First-principles data

Q: What does r2SCAN give for the Mg impurity in the bcc-Mo Σ3(110) twist GB (solute concentration at the boundary of 1 atom/0.84 nm²) (remark: only its sign was checked against measurements)?
A: The Rice-Wang change in the work of separation per solute atom (negative if embrittling) (solute at its most stable site on either fracture surface) is -1.31 eV and the change in the work of separation per area (solute at its most stable site on either fracture surface) is -0.25 J/m².

Task: estimate the RPBE result for Fe at the Cu(111)/β-Si₃N₄(0001) coincidence interface (area per solute 0.50 nm², supercell with 9:1 surface cells, rotation angle 0°, in-plane strains in Si₃N₄ of -0.3% and -0.3%) (remark: the same calculation in r2SCAN missed its lab check; an idealized interface, with no sites tried inside the Si3N4; the conductor would break within itself first; the fracture surfaces are metastable).
Answer: Rice-Wang change in the work of separation per solute atom (negative if embrittling) (solute on the Cu fracture surface) 0.47 eV

Q: What does r2SCAN give for manganese atom replacing aluminum at the Σ3 [11̄0](111) symmetric tilt grain boundary in RhAl of CsCl type (solute concentration at the boundary of 1 atom/0.61 nm²) (remark: not checked against measurements; the fracture surfaces are metastable)?
A: The Rice-Wang change in the work of separation per solute atom (negative if embrittling) (solute at its most stable site on either fracture surface) is -0.09 eV, the change in the work of separation per area (solute at its most stable site on either fracture surface) is -0.02 J/m² and the free-surface segregation energy from a substitutional site in bulk RhAl (negative if bound) (solute at its most stable site on either fracture surface) is -0.06 eV.

Task: estimate the RPBE result for interstitial O at the coincidence interface of C54 TiSi2(001) with Ta-terminated WC-type TaN(0001) (one solute atom per 1.38 nm², matched at 7:19 surface cells, rotated by 4.2°, TaN strained by -1.2% and -1.8%, with a the shortest axis and c the longest) (remark: the same calculation in r2SCAN missed its lab check; an idealized interface, with no sites tried inside the TaN; the conductor would break within itself first).
Answer: Rice-Wang change in the work of separation per solute atom (negative if embrittling) (solute on the TiSi2 fracture surface) -0.59 eV